Relaxed structures from a DFT study of the reaction SiH2Cl2* → SiHCl2* + H* on Si-terminated CoSi2(111) precovered with 9.0 Cl per nm²

They can include metastable forms and reference structures, such as a clean host or a free molecule. Learned potentials proposed many of the starting structures, and made any amorphous part.

A slab (Cl10Co36Si72), relaxed in rev-vdW-DF2 with the first 54 atoms held:
118
Lattice="11.3475 0 0 -5.6737 9.8272 0 0 0 27.5" pbc="T T F"
Si 0 2.184 6
Si 3.783 2.184 6
Si 7.565 2.184 6
Si -1.891 5.46 6
Si 1.891 5.46 6
Si 5.674 5.46 6
Si -3.782 8.735 6
Si 0 8.735 6
Si 3.783 8.735 6
Co 1.891 1.092 6.772
Co 5.674 1.092 6.772
Co 9.456 1.092 6.772
Co 0 4.368 6.772
Co 3.783 4.368 6.772
Co 7.565 4.368 6.772
Co -1.891 7.643 6.772
Co 1.891 7.643 6.772
Co 5.674 7.643 6.772
Si 0 0 7.544
Si 3.783 0 7.544
Si 7.565 0 7.544
Si -1.891 3.276 7.544
Si 1.891 3.276 7.544
Si 5.674 3.276 7.544
Si -3.783 6.552 7.544
Si 0 6.552 7.544
Si 3.783 6.552 7.544
Si 1.891 1.092 9.088
Si 5.674 1.092 9.088
Si 9.456 1.092 9.088
Si 0 4.368 9.088
Si 3.783 4.368 9.088
Si 7.565 4.368 9.088
Si -1.891 7.643 9.088
Si 1.891 7.643 9.088
Si 5.674 7.643 9.088
Co 0 0 9.861
Co 3.783 0 9.861
Co 7.565 0 9.861
Co -1.891 3.276 9.861
Co 1.891 3.276 9.861
Co 5.674 3.276 9.861
Co -3.783 6.552 9.861
Co 0 6.552 9.861
Co 3.783 6.552 9.861
Si 0 2.184 10.633
Si 3.783 2.184 10.633
Si 7.565 2.184 10.633
Si -1.891 5.46 10.633
Si 1.891 5.46 10.633
Si 5.674 5.46 10.633
Si -3.782 8.735 10.633
Si 0 8.735 10.633
Si 3.783 8.735 10.633
Si 9.457 3.25 12.178
Si 1.912 3.314 12.172
Si 5.714 3.253 12.176
Si -3.761 6.535 12.192
Si 0.024 6.541 12.183
Si 3.798 6.544 12.184
Si -5.659 9.803 12.168
Si -1.863 9.805 12.169
Si 1.912 9.82 12.195
Co -0.002 2.191 12.907
Co 3.821 2.192 12.91
Co 0.009 8.734 12.947
Co 3.806 8.737 12.945
Co 7.58 2.162 13.025
Co -1.85 5.428 12.956
Co 5.665 5.43 12.951
Co 1.909 5.496 12.953
Co -3.764 8.726 13.008
Si 1.905 1.142 13.484
Si 7.577 4.38 13.621
Si -1.842 7.598 13.713
Si 5.651 7.601 13.71
Si 5.681 1.084 13.75
Si 9.474 1.086 13.75
Si 0.056 4.341 13.756
Si 3.754 4.342 13.759
Si 1.906 7.671 13.753
Si 0.06 2.074 15.2
Si 3.752 2.075 15.201
Si 0.02 8.712 15.239
Si 3.796 8.71 15.238
Si -1.741 5.341 15.301
Si 5.563 5.339 15.294
Si 1.908 5.589 15.266
Si -3.764 8.383 15.25
Si 7.581 2.045 15.377
Co 1.907 0.771 15.667
Co 7.583 4.294 15.825
Co 5.591 7.469 16.049
Co 5.63 1.036 16.076
Co 9.531 1.034 16.075
Co 0.233 4.149 16.058
Co 3.58 4.15 16.059
Co -1.774 7.47 16.052
Co 1.908 7.747 16.1
Si -5.558 9.627 16.533
Si -1.982 9.627 16.539
Si 7.575 6.418 16.65
Si -1.869 3.258 16.667
Si 5.68 3.26 16.666
Si 1.905 2.719 16.814
Si 7.578 0.045 16.921
Si 3.707 7.15 17.439
Si 0.108 7.151 17.441
Cl 0.338 5.11 18.09
Cl 3.476 5.11 18.091
Cl 4.565 0.73 18.217
Cl 10.593 0.727 18.215
Cl 6.005 3.539 18.71
Cl 9.16 3.534 18.713
Cl 1.905 2.452 18.896
Cl 7.58 0.479 18.962
Cl -0.16 7.768 19.432
Cl 3.974 7.769 19.43
